Simulation summary

Compound	Symmetry	System	Functional	Result
ZnBeS2 (zinc beryllium sulfide)	Pmc2_1	-	r2SCAN	shear modulus G 48 GPa; Young's modulus (Y) 122 GPa
MgPtIn	Pnma	(101) surface	RPBE	RPBE adsorption energy of H 0.02 eV; ΔE_ads(CH3) at the RPBE level 0.72 eV; difference in adsorption energy (H minus CH3) calculated with the RPBE functional -0.70 eV
Dy5Pd2In intermetallic	P4/mmm	-	r2SCAN	theoretical density 9.42 g/cm³; E_hull (compound itself excluded from the hull) 80 meV atom⁻¹; N(E_F) 0.56 per eV per atom
Zr2Ir6Pt7Al5 intermetallic	P4/mmm	-	r2SCAN	net magnetization 0.00 Bohr magnetons per atom